Computed values

At the LAK on r2SCAN geometries level, an O atom (neighbours Zn at 2.03 Å (which has 5 O), In at 2.04 Å (4 O), In at 2.13 Å (5 O); 2.52 Å from the defect) at an O vacancy (charge +2; the missing O was bonded to 3 In; nearest metals In at 2.2 Å, In at 2.3 Å, In at 2.6 Å, Ga at 3.3 Å and Zn at 3.7 Å) in amorphous InGaZnO4 of low density (4.75 g/cm³) (remark: such values missed their lab check; a learned potential made the glass; includes a lasting rearrangement of the glass) shows a quadrupole coupling C_Q of ¹⁷O of 6.04 MHz and a field-gradient asymmetry η of 0.43.